FrNaFe2Cl8 (space group C2/m) was studied in r2SCAN+U+rVV10, where its formation energy equals -1.44 eV/atom.
Ti<sub>3</sub>BiH (space group No. 221) was studied in DFT (r2SCAN), where its formation energy equals -0.30 eV/atom.
WCo<sub>2</sub>Rh (space group No. 38) was studied in DFT (r2SCAN), where its formation energy equals -0.01 eV/atom.
Within r2SCAN+rVV10, GaSbS (space group No. 36) is found to have a formation energy of -0.42 eV/atom.
Ba<sub>3</sub>SrTe<sub>2</sub>O<sub>9</sub> (space group No. 164) was studied in DFT (r2SCAN), where its formation energy equals -2.31 eV/atom.
AgAu4In (space group C2/m) was studied in DFT (r2SCAN), where its formation energy equals -0.12 eV/atom.
Rb<sub>4</sub>AuSb (space group No. 15) was studied in DFT (r2SCAN), where its formation energy equals -0.42 eV/atom.
SrAuAl<sub>4</sub> (space group No. 63) was studied in DFT (r2SCAN), where its formation energy equals -0.36 eV/atom.
Within DFT (r2SCAN), Ca<sub>2</sub>Mg (space group No. 139) is found to have a formation energy of -0.05 eV/atom.
Ba3Ag2Au3 (space group Cmcm) was studied in DFT (r2SCAN), where its formation energy equals -0.62 eV/atom.
Within DFT (r2SCAN), Zr<sub>5</sub>Sn<sub>3</sub>S (space group No. 193) is found to have a formation energy of -0.98 eV/atom.
SrPt<sub>6</sub>Ga<sub>12</sub> (space group No. 166) was studied in DFT (r2SCAN), where its formation energy equals -0.63 eV/atom.
La<sub>2</sub>Pd<sub>4</sub>Pt<sub>2</sub>Si (space group No. 139) was studied in DFT (r2SCAN), where its formation energy equals -0.95 eV/atom.
Na2PaNp2Se6 (space group C2/m) was studied in r2SCAN+rVV10, where its formation energy equals -1.68 eV/atom.
PbIn<sub>2</sub>PaBr<sub>8</sub> (space group No. 10) was studied in r2SCAN+rVV10, where its formation energy equals -1.16 eV/atom.
RbTlAgCl<sub>6</sub> (space group No. 5) was studied in r2SCAN+rVV10, where its formation energy equals -1.12 eV/atom.
Within DFT (r2SCAN), ScAuGe (space group P63mc) is found to have a formation energy of -0.79 eV/atom.
Mg<sub>2</sub>ZrPd<sub>9</sub> (space group No. 123) was studied in DFT (r2SCAN), where its formation energy equals -0.60 eV/atom.
Within DFT (r2SCAN), Ca<sub>2</sub>Pd<sub>4</sub>Sn<sub>3</sub>Sb (space group No. 115) is found to have a formation energy of -0.69 eV/atom.
Mg<sub>6</sub>Ir<sub>2</sub>Au (space group No. 164) was studied in DFT (r2SCAN), where its formation energy equals -0.36 eV/atom.
C30H39N3O7 (space group P1) was studied in r2SCAN+rVV10, where its formation energy equals -0.25 eV/atom.
Within DFT (r2SCAN), Ti6MnSe2 (space group P-62m) is found to have a formation energy of -0.62 eV/atom.
Within r2SCAN+rVV10, K<sub>2</sub>CaInSb<sub>2</sub> (space group No. 72) is found to have a formation energy of -0.68 eV/atom.
Within r2SCAN+U+rVV10, C<sub>10</sub>H<sub>18</sub>MnN<sub>4</sub>O<sub>10</sub> (space group No. 12) is found to have a formation energy of -0.64 eV/atom.
NbVSn (space group No. 107) was studied in DFT (r2SCAN), where its formation energy equals -0.10 eV/atom.
GaAlGe (space group No. 216) was studied in DFT (r2SCAN), where its formation energy equals 0.15 eV/atom.
Within r2SCAN+rVV10, C16H14Cu2I2S2 (space group P-1) is found to have a formation energy of 0.04 eV/atom.
marcasite FeTe<sub>2</sub> (space group No. 58) was studied in DFT (r2SCAN), where its formation energy equals -0.07 eV/atom. As measured, it has a formation enthalpy of -17.2 kcal/mol, or -0.249 eV/atom (298 K).
Ni<sub>4</sub>Rh<sub>3</sub>Ir<sub>4</sub> (space group No. 71) was studied in DFT (r2SCAN), where its formation energy equals 0.01 eV/atom.
C<sub>17</sub>H<sub>10</sub>F<sub>4</sub>N<sub>2</sub> (space group No. 2) was studied in r2SCAN+rVV10, where its formation energy equals -0.27 eV/atom.
La<sub>2</sub>PtCu<sub>3</sub>As<sub>4</sub> (space group No. 115) was studied in DFT (r2SCAN), where its formation energy equals -0.81 eV/atom.
Within r2SCAN+rVV10, LaInPo<sub>2</sub> (space group No. 38) is found to have a formation energy of -1.10 eV/atom.